DFT results

## gaseous Co(SiCl3), name: (trichlorosilyl)cobalt
B2GP-PLYP-D3(BJ)//ωB97X-D3(BJ) results
remark: not checked against measurements; a ground state's spin is unsure
adiabatic ionization potential with rearrangement of the cation: 8.35 eV
AEA: 1.56 eV
negative-ion vertical detachment energy: 1.79 eV

## α-cristobalite SiO2(101) with 4.9 single silanols per nm², C atom (in C7H12HfN; bonded to 3 H and N; C-N 1.46 Å) of the adsorbed product of the step O-Hf(C5H5)(NMe2)2* + H2 → O-HfH(C5H5)(NMe2)* + HNMe2 (earlier: HfCp(NMe2)3 binds at O-H and loses NMe2 as HNMe2), coverage 0.61 per nm²
r2SCAN+rVV10 results
remark: the product may have lower forms
bond distance R(C–H): 1.10 Å
height above the topmost non-hydrogen atom of the adsorbate-free surface: 3.1 Å

## (111) CaF2, ligand transfer F* + Si(CH3)4 → CH3* + SiF(CH3)3, which hands CH3 to a top Ca atom (originally bonded to 7 F), 1.52 nm² cell
RPBE//r2SCAN+rVV10 results
remark: not checked against measurements
E_ads before reaction (negative = bound): 0.23 eV
reaction energy at infinite separation of both reactants and products: 1.64 eV
ΔE_rxn (separated reactants → adsorbed products, before desorption): 2.03 eV
energy of the desorbed gaseous product relative to its adsorbed state: -0.40 eV

## the second intermediate in the aqueous cleavage of the Si-N bond of Si(NH2)2F-NHSiH3 (a cluster model of silicon nitride) by HF2⁻, 4 further explicit waters, etchant at 1 mol/L, associative path; at this point: adduct
ωB97M-V/SMD//B3LYP-D4 results
Si-N Wiberg bond order (bond to the leaving group): 0.79
partial charge on the central Si from IAO population analysis: 1.85 e
IAO partial charge of the leaving nitrogen atom: -1.18 e